DFT results

* Si(001)-(2×1):H with one Sb atom immediately below the reaction site, which is itself not part of the H coverage, reaction SiHCl3(g) → SiHCl2* + Cl* (dissociative adsorption) at the two atoms of one dimer (bare Si and bare Si), periodic surface cell, 2.36 nm²: HSE06-D3(BJ)//r²SCAN+rVV10 (remark: not checked against measurements) adsorption energy before reaction (negative if bound) -0.57 eV, reaction energy (from the separated reactants to the product) -1.62 eV
* gaseous CoOI2, name: diiodooxocobalt: binary-encounter-Bethe (BEB) theory on Hartree-Fock orbitals with an ωB97M-V threshold (remark: not checked against measurements; its ionization threshold is unsure; Hartree-Fock's electronic state may differ from DFT's; a ground state's spin is unsure) peak total electron-impact ionization cross section 13.4 Å², electron energy at the peak of the ionization cross section 66 eV
* B3 aluminium arsenide, N-on-As substitution (N_As), charge state 0, 1×10²⁰ defects per cm³: PBEsol (partly with r²SCAN force constants) + T-matrix and Boltzmann transport (remark: the same calculation in r2SCAN missed its lab check) mean phonon-defect scattering rate from the mass change alone (0.5 THz) 0.013 ns⁻¹, mean phonon-defect scattering rate from the mass change alone (1 THz) 0.21 ns⁻¹, mean phonon-defect scattering rate from the mass change alone (1.5 THz) 1.1 ns⁻¹, mean phonon-defect scattering rate from the mass change alone (2 THz) 4.5 ns⁻¹, mean phonon-defect scattering rate from the mass change alone (3 THz) 36 ns⁻¹, mean phonon-defect scattering rate from the mass change alone (4 THz) 83 ns⁻¹
* ZrCp(NMe2)3 adsorbed on a free monolayer of h-BN, intact molecule, surface coverage 0.74 nm^-2: HSE06-D3//r²SCAN+rVV10 (remark: not checked against measurements) adsorption energy (negative if bound) -0.74 eV
* the aqueous cleavage of the Ge-Si bond of Ge(SiH3)(OH)2-SiH3 (a cluster model of SiGe) by water (helped by NH3), 3 further explicit waters, etchant at 1 mol/L, associative path: r²SCAN-D4/SMD//B3LYP-D4 (remark: this method missed its lab check; in ωB97M-V/SMD it lies below a neighboring minimum, so is no barrier from that side) Gibbs energy of the first transition state relative to the separated reactants (Ge-O forms and H transfer, 25 °C) 36.2 kJ/mol
* fluorine-on-oxygen substitutional defect in InGaZnO₄ (amorphous, 3 K/ps cooling), per-site values, averaged: DFT-r2SCAN (remark: a learned potential made the glass; not checked against measurements; some sites trap no further electrons; some of its traps are shallow in r2SCAN, and may ionise in a larger cell) transition level below conduction band (+1/-1) -0.91 eV
* adsorbed TiF₂ on N/Ti-terminated TiN(100): r²SCAN+rVV10//rev-vdW-DF2 (remark: the same calculation in rev-vdW-DF2 missed its lab check) formation energy (against Ti(s), HF(g) and H2(g)) -4.10 eV
* SiH₄* on Ru(0001) at an acac precoverage of 1.9 nm⁻², 1.59 nm² cell, acac: acetylacetonate: optB88-vdW//rev-vdW-DF2 (remark: the same calculation in rev-vdW-DF2 missed its lab check on clean surfaces; an adsorbed state may be short-lived; it may split as it lands) adsorption energy (negative if bound) -0.86 eV
* the aqueous conversion of [Co(NH3)2(OH)(H2O)3]⁺ (octahedral, quartet) to [Co(NH3)2(OH)(H2O)]⁺ (tetrahedral, quartet), balanced by liquid water: PBE0-D3(BJ)/SMD//B3LYP-D4 with no outer waters (remark: not checked against measurements) standard Gibbs energy change at 25 °C -23.2 kJ/mol
* PtCl(CO)₂* → PtCl(CO)* + CO* on Si-terminated PtSi(011) (b < a < c): harmonic transition-state theory on rev-vdW-DF2 (remark: this method missed its lab check on barriers; the barrier may be too low, as DFT didn't follow the whole path) log10 of the backward rate constant in s⁻¹ (300 °C, per site at unit coverages) 4.2
* α-aluminium trifluoride, Mo at an interstitial site (Moᵢ), optimal growth conditions for doping, Mo at 0 eV on a chemical-potential scale where the pure element is 0: r²SCAN with HSE06 band edges (remark: a lower state may be missing; the defect may not keep this charge in a larger cell; an unsure finite-size correction; not checked against measurements) formation energy with Fermi level at valence band top (charge +5) -8.89 eV
* Ge(100)(2×1) with 0.5 ML OH and 0.5 ML H paired on each dimer, with OH confined to one side of the row, B atom (in BCl2; bonded to 2 Cl, and to O of the surface) of the adsorbed product of the step O-H* + BCl3 → O-BCl2* + HCl, areal coverage of 0.78 per square nanometer: PBEsol ΔSCF on r²SCAN+rVV10 geometries (remark: not checked against measurements; the product may have lower forms; less sure, as electrons probably drifted into a level that the hole pulls down) core-level B 1s binding-energy shift (relative to B bonded to 3 Cl in gaseous BCl3) -2.76 eV
* gaseous Cr(CO)5(PMe3): PBE0-D3(BJ) dipole moment 5.57 D, HOMO energy -6.53 eV, calculated HOMO-LUMO gap 5.62 eV, zero-point energy 416.9 kJ/mol, standard entropy at 298 K 585 J/(mol K), harmonic wavenumber of the strongest infrared band 2050 cm-1
* molybdenum interstitial in amorphous Nb₂O₅, q = +5, EF = Eg/2 above the VBM, average of the lowest-energy sites of all cells: PBEsol on r²SCAN geometries (remark: not checked against measurements; a learned potential made the glass) solution energy (against bulk Mo) -4.10 eV, solution energy (against a free Mo atom) -11.22 eV
* hcp cobalt metal, Be on a lattice site (Be_Co): DFT-PBEsol local moment on the solute -0.1 μB, change in the total moment from the defect -2.3 μB
* thermal ALD of RhSi on Si-terminated MnP-type RhSi(011) (b < a < c) using CpRh(CO)2 followed by Si₂H₆, doses: 10 Pa for 2 s then 100 Pa for 10 s, with 5 s purges: a mean-field microkinetic model on RPBE//rev-vdW-DF2 (worse than guessing on published processes) (remark: this model missed its lab check; the model has no sink for the precursor's carbon, so any that stays limits growth; no growth of RhSi, with solid C favoured; that may be false, as this functional puts deposition too far uphill; not yet steady) net Rh growth per cycle (400 °C) 0.022 atoms/nm², net Si growth per cycle (400 °C) 0.029 atoms/nm²